Computed values

[rMS-RPBEl] tetragonal ordered In₀.₂Al₀.₈P [I-4] (remark: doubtful: it includes the strain energy of another functional's geometry): energy of formation = -0.57 eV/atom
[r2SCAN meta-GGA] Sc4HfN5 [Immm], (010) surface, 8.9 Å film: mean distance to the nearest neighbour = 2.183 Å, distance between the film's outermost nuclei = 6.722 Å, shortest distance between two atoms = 2.086 Å
[vdW-DF2] SrNi4O8 [R-3m]: density of states within about 0.4 eV of the Fermi level = 0.621 states/eV per atom, spin polarisation near the Fermi level = 51.38 %, largest spin moment on one atom = 0.934 μB
[HSEsol] trigonal Mo₂Ta [P-3m1], neutral interstitial B (Bᵢ), 36 atoms per supercell: density of states within about 0.4 eV of the Fermi level = 0.424 states/eV per atom
[r2SCAN+SOC] Y4GeBiSe2 [P2/m], Sn substituting for Bi, 1 in 4: density of states within about 0.4 eV of the Fermi level = 0.242 states/eV per atom
[r2SCAN+rVV10] tetragonal Cl₄FK₂V [P4/mmm], neutral vacancy on the vanadium sublattice (v_V), 32-atom supercell, elemental reference states (remark: doubtful: it includes the strain energy of another functional's geometry): defect formation energy = 6.75 eV
[HISS] tetragonal Br₄CoCu₂(101) surface [I-42m], 14.8 Å slab: computed band gap = 3.66 eV
[r2SCAN+SOC] hexagonal Ca₂GeSiZn₂ [P-6m2], neutral vacancy on the Ca sublattice (V_Ca), 24 atoms per supercell: density of states within about 0.4 eV of the Fermi level = 0.389 states/eV per atom
[DFT-LDA] orthorhombic La₂Se₅Sn(100) surface [Pbam], 4.0 Å slab: ionization energy = 6.14 eV
[TASK] BeS₂Zn, thin film exposing the (11-20) face, approximately 7 Å thick, {110} in cubic notation, with selenium replacing the outermost sulfur: computed smallest direct gap = 4.630 eV
[DFT-LDA] rhombohedral Cl₆CsRe(11-20) surface [R-3], 4.7 Å slab: largest spin moment on one atom = 1.327 μB
[r2SCAN meta-GGA] Sr3CaAu2P2 [Cm] (remark: doubtful): mean electron mass = 0.43 m_e
[OFR2] A15 AlMo₃ [Pm-3n], Bi substituting for Mo (Bi_Mo), 4.17% Bi doping: density of states within about 0.4 eV of the Fermi level = 0.550 states/eV per atom
[DD-RSH-CAM] monoclinic GaIn₄N₆Sc [Cm]: computed widest gap near the Fermi level = 1.704 eV, computed gap between filled and empty levels = 1.704 eV
[PET-OMat-S (machine-learned potential)] LiAgCu4Ga2S8 [Amm2]: shear modulus (Hill average) = 15.35 GPa, Young's modulus (Hill average) = 42.74 GPa, highest zone-centre vibration of the computed cell = 372.0 cm⁻¹, energy of mixing from AgCu2GaS4 and LiCu2GaS4 in the I-42m structure = -2.080 meV/atom, Poisson's ratio (Hill average) = 0.392, longitudinal speed of sound in a polycrystal = 4.584 km/s
[r2SCAN+D4] tetragonal Br₂K₂ORb₂ [I4/mmm]: energy of formation = -1.73 eV/atom